{"formula": "Al₄Pt₃Y₂Ge", "sg": "P4̄m2, no. 115", "xc": "r²SCAN", "interband ε2 at 0.5 eV": 61, "interband ε2 at 0.75 eV": 45, "interband ε2 at 1 eV": 41, "interband ε2 at 1.25 eV": 23, "interband ε2 at 1.5 eV": 17, "interband ε2 at 2 eV": 17}
{"formula": "RhRaLiF₆", "sg": "P312, no. 149", "xc": "r²SCAN", "E above hull [meV per atom]": 0.0, "cohesive energy (E_coh) [eV atom⁻¹]": 4.42, "D_calc [g/cm^3]": 5.22, "formation enthalpy with spin-orbit coupling [eV atom⁻¹]": -2.897}
{"formula": "BaZn2Ga", "sg": "Amm2", "xc": "r²SCAN", "volume per atom [Å3/atom]": 23.8}
{"formula": "Al₄Pt₃TiY₂", "sg": "P4̄m2, no. 115", "xc": "r²SCAN", "interband ε2 at 0.5 eV": 54, "interband ε2 at 0.75 eV": 38, "interband ε2 at 1 eV": 38, "interband ε2 at 1.25 eV": 36, "interband ε2 at 1.5 eV": 24, "interband ε2 at 2 eV": 16}
{"formula": "SnAuSe₂", "sg": "R3̄m, no. 166", "xc": "r²SCAN", "avg. Im ε_inter for λ from 800 to 2500 nm": 13}
{"formula": "MoScSr₂O₆", "sg": "P1̄, no. 2", "xc": "r²SCAN+U", "Sc quadrupolar coupling constant CQ (absolute value) [MHz]": 9.34, "highest ν_NQR(Sc) [MHz]": 1.96, "molybdenum electric field gradient (Vzz) [×10²¹ V/m²]": 6.91, "Mo quadrupolar asymmetry parameter ηQ": 0.19, "Mo quadrupolar coupling constant CQ (absolute value) [MHz]": 3.68, "highest ν_NQR(Mo) [MHz]": 1.09}
{"formula": "Mg(VO)2(PO4)2", "sg": "C2/m", "xc": "r²SCAN+U", "magnetic moment [μ_B/atom]": 0.00}
{"formula": "InZnIrLa₂", "sg": "P2₁/m, no. 11", "xc": "r²SCAN", "Re εr at 633 nm wavelength": -0.30, "imaginary part of the dielectric function at 633 nm": 20}